{"formula": "GaCu3", "sg": "Pm-3m, no. 221", "xc": "PBEsol", "volume per atom [Å^3/atom]": 12}
{"formula": "MoIrGe", "sg": "F-43m, no. 216", "xc": "HISS+SOC", "volume per atom [Å^3/atom]": 17}